| Formula | Symmetry | System | Method | Remark | Result |
|---|---|---|---|---|---|
| Cd2Zn3Se3Te2 | R3m | - | vdW-DF-cx | - | formation energy -0.43 eV/atom |
| YGaAl3N5 | Imm2 | +0.5% equibiaxial strain in (100) | r2SCAN+D3(BJ) | - | mean electronic relative permittivity 5.178; long-wavelength refractive index (mean over directions) 2.276 |
| La3NbO7 | Cmcm | - | r²SCAN | without LO-TO splitting | highest zone-center phonon 809 cm-1 |
| BeZn4S4Te | R3m | - | HSE06 | - | formation energy -0.84 eV/atom |
| Mg4Pt3AuGa2 | C2 | +1% equibiaxial strain in (001) | HSE06 | - | density of states within about 0.2 eV of the Fermi level 0.263 states/eV per atom; energy relative to the unstrained cell 1.677 meV/atom; mean in-plane stress, positive in tension 1.579 GPa |
| TaNb2Mo3 | Cmmm | - | PBEsol | - | bulk modulus 236 GPa |
| Sr2Li2AsPO8 | Amm2 | - | r²SCAN | - | density 3.684 g/cm³; mean distance to the nearest neighbour 1.799 Å; lattice constant a 6.769 Å; lattice constant b 6.150 Å; lattice constant c 9.160 Å; mean distance from the Li site to its first shell of neighbours 2.098 Å |
| SrSnTeO6 | P312 | - | PET-OMat-S (machine-learned potential) | - | elastic constant C44 36.42 GPa; Poisson's ratio (Hill average) 0.287; longitudinal speed of sound in a polycrystal 5.284 km/s; transverse speed of sound in a polycrystal 2.890 km/s; elastic Debye temperature 387.7 K |
| TmBi2O4Br | P4/mmm | - | HSE06 | - | density of states within about 0.2 eV of the Fermi level 0.381 states/eV per atom; spin polarisation near the Fermi level -100 %; largest spin moment on one atom 1.945 μB |
| Nb4Rh | I4/m | - | PBEsol | - | elastic constant C33 302.5 GPa; elastic constant C44 60.08 GPa; Poisson's ratio (Hill average) 0.345; longitudinal speed of sound in a polycrystal 5.648 km/s; transverse speed of sound in a polycrystal 2.745 km/s; elastic Debye temperature 359.3 K |
| Sc3ZnIn3Si2 | P-62m | - | HSE06 | - | density of states within about 0.2 eV of the Fermi level 0.414 states/eV per atom |
| Ca3SeC3 | Cmmm | - | PBEsol | - | transverse speed of sound in a polycrystal 3.070 km/s; elastic Debye temperature 373.0 K |